Calculated properties

r²SCAN with HSE06 band edges run on delafossite AgO2Sc (space group No. 166), Sc(Ag), chemical potential limit: equilibrium with host decomposition phases finished: formation energy (charge +2, Fermi level at VBM) = 2.18 eV, formation energy (charge +1, Fermi level at VBM) = 4.17 eV, formation energy (charge 0, Fermi level at VBM) = 6.67 eV, formation energy (charge -1, Fermi level at VBM) = 10.05 eV, formation energy (charge -2, Fermi level at VBM) = 14.35 eV